Calculated properties

Crystal & Space group & Theory & Result \\
\hline
Sn$_2$Li$_2$S$_3$ & C2/m & r2SCAN & mean Bader basin volume (Li) 3.6 Å³; mean Bader basin volume (Sn) 25.7 Å³; mean Bader basin volume (S) 31.7 Å³ \\
NaLiHfBr6 & P-31c, no. 163 & r2SCAN+rVV10 & field gradient Vzz (Na) -0.082 ×10²¹ V/m²; field gradient's asymmetry (Na) 0.00; quadrupole coupling size (Na) 0.206 MHz; highest NQR line (Na) 0.103 MHz; field gradient Vzz (Li) 0.00 ×10²¹ V/m²; field gradient Vzz (Hf) -0.42 ×10²¹ V/m² \\
GaCoSr & P4/nmm & r2SCAN+rVV10 & states at the Fermi level 0.72 per eV per atom \\
GaPt$_3$Ba$_3$ & C2/m & r2SCAN & volume 28.4 Å³ per atom \\
Ni$_2$Nb$_3$Si & Fd-3m & r2SCAN & quadrupole coupling size (Ni) 2.97 MHz; highest NQR line (Ni) 1.48 MHz; field gradient Vzz (Si) 0.79 ×10²¹ V/m²; field gradient's asymmetry (Si) 0.00 \\
CaBaS$_2$ & P6$_3$/mmc & r2SCAN+rVV10 & bulk modulus 53 GPa \\
Pd$_4$Rh$_2$La$_2$B & P4/mmm & r2SCAN & field gradient Vzz (La) 1.27 ×10²¹ V/m²; field gradient's asymmetry (La) 0.00; quadrupole coupling size (La) 6.32 MHz; highest NQR line (La) 1.35 MHz; field gradient Vzz (Rh) -6.14 ×10²¹ V/m²; field gradient's asymmetry (Rh) 0.15 \\
Zn$_4$Pd$_{13}$Nd$_6$ & Im-3m & r2SCAN & colour CIELAB (L*) 76; colour CIELAB (a*) 5; colour CIELAB (b*) 0.00; colour CIELAB (C*) 5 \\
C$_{12}$H$_{10}$Br$_2$Te & I4$_1$ & r2SCAN+rVV10 shifted to the HSE06 gap & refractive index at long wavelengths 1.99; electronic permittivity 3.97; refractive index at 589 nm 2.09; birefringence at long wavelengths 0.210; birefringence at 589 nm 0.267; Abbe number 13 \\
Cr$_2$ScYO$_8$ & F222 & r2SCAN+U shifted to the HSE06 gap & refractive index at long wavelengths 2.25; electronic permittivity 5.07; refractive index at 589 nm 2.99; birefringence at long wavelengths 0.183; birefringence at 589 nm 0.068; onset of direct absorption at 1 per μm 2.19 eV \\
InSe2 & Cmcm & r2SCAN & width of hyperbolic range 0.41 eV; mean interband ε2 from 800 to 2500 nm 5.7 \\
InTiRh$_2$ & P4/mmm & r2SCAN & colour CIELAB (L*) 76; colour CIELAB (a*) -1; colour CIELAB (b*) -1; colour CIELAB (C*) 2 \\
Ag$_2$SbBS$_4$ & Pmn2$_1$ & r2SCAN & bulk over shear modulus 3.13; longitudinal sound speed 4.21 km/s; transverse sound speed 1.99 km/s; mean sound speed 2.24 km/s; Debye temperature 244 K; minimum lattice thermal conductivity 0.61 W/(m K) \\
NbFe4Cu & F-43m & r2SCAN & states at the Fermi level 1.07 per eV per atom \\
RhPoCl & C2/m & r2SCAN+rVV10 shifted to the HSE06 gap & refractive index at 589 nm (at 57° from a) 3.97; refractive index at 589 nm (along b) 4.26; refractive index at 589 nm (at 27° from c) 5.07 \\
CdPt$_5$P & P4/mmm & r2SCAN & mean Bader charge (Pt) -0.23 e; mean Bader charge (Cd) 0.78 e; mean Bader charge (P) 0.35 e \\
TaRb$_2$Br$_6$ & Fm-3m & r2SCAN+rVV10 & volume 32.0 Å³ per atom \\
Ca3Pd2Ge3 & Cmcm & r2SCAN & nearest neighbours (Pd–Ge) 2.54 Å; nearest neighbours (Ca–Ge) 3.05 Å \\
Nb$_3$Ti$_2$B$_6$ & Cmmm & r2SCAN & states at the Fermi level per eV per atom of its element (Ti 3d) 0.40; states at the Fermi level per eV per atom of its element (Nb 4d) 0.35; states at the Fermi level per eV per atom of its element (B 2p) 0.041 \\
ZnVF5 & P21/c & HSE06 & calculated least direct gap 3.61 eV \\
ZrCo6Ge6 & Immm & r2SCAN & interband ε2 (0.5 eV) 45; interband ε2 (0.75 eV) 30; interband ε2 (1 eV) 28; interband ε2 (1.25 eV) 29; interband ε2 (1.5 eV) 22; interband ε2 (2 eV) 15 \\
PtPdRhNb & I-4m2 & r2SCAN & field gradient Vzz (Pd) -10.4 ×10²¹ V/m²; field gradient's asymmetry (Pd) 0.00; quadrupole coupling size (Pd) 165 MHz; highest NQR line (Pd) 49.6 MHz \\
Bi2Se3 & P21/m & r2SCAN+rVV10 shifted to the HSE06 gap & refractive index at 589 nm (at 26° from a) 4.81; refractive index at 589 nm (at 35° from c) 5.20; refractive index at 589 nm (along b) 5.50 \\
MgCeTeO$_6$ & P-31c & r2SCAN + spin-orbit coupling & valence spin splitting 0.00 meV; valence spin splitting coefficient α 0.00 eV Å; conduction spin splitting 0.00 meV; conduction spin splitting coefficient α 0.00 eV Å \\